Calculated properties

CaAgP (calcium silver phosphide) (space group P6$_3$/mmc); r2SCAN; bulk modulus: 68 GPa
Cd$_2$Mg$_5$O$_7$ (cadmium magnesium oxide) (space group R3m); MACE-MPA-0 (machine-learned potential); bulk modulus: 96 GPa
CaAg2InS4 (space group I-42m); PBEsol; bulk modulus: 59 GPa
Ba$_3$S$_2$Se (space group P$\bar{3}$m1); PBEsol; bulk modulus: 44 GPa
ZrTiPt$_2$Si$_2$ (zirconium titanium platinum silicide) (space group P$\bar{4}$m2); LDA; bulk modulus: 181 GPa
HfNb$_2$N (hafnium niobium nitride) (space group P4/nmm); PET-MAD-S 1.6 (machine-learned potential); bulk modulus: 162 GPa
Zr4C2SbP (space group P-6m2); PBEsol; bulk modulus: 161 GPa
CN$_2$OS$_2$ (space group P2$_1$2$_1$2$_1$); HSE06+D3(BJ); bulk modulus: 10 GPa
ordered ScSb$_{0.25}$As$_{0.75}$ (space group Pm$\bar{3}$m); LDA; bulk modulus: 92 GPa
TiMoGe2Si2 (space group Amm2); PBEsol; bulk modulus: 166 GPa
LaAuOS (space group Cmme); WC; bulk modulus: 89 GPa
HgZn$_3$SSe$_3$ (space group Cm); Stillinger-Weber (force field); bulk modulus: 69 GPa
Ag$_9$Cu intermetallic (space group P4/mmm); PET-OMat-S (machine-learned potential); bulk modulus: 90 GPa
Cr$_2$Ga intermetallic (space group I4/mmm); PBEsol; bulk modulus: 211 GPa
TiW$_2$Al$_2$ intermetallic (space group P4/mbm); MACE-MPA-0 (machine-learned potential); bulk modulus: 259 GPa
fluorite-type CoSi2 (space group Fm-3m); PBEsol; bulk modulus: 196 GPa; vs measured: CoSi2 (Fm-3m): bulk modulus = 158 GPa (298 K, 660 Å film on Si(100), from fitted C11 and C12, Brillouin scattering)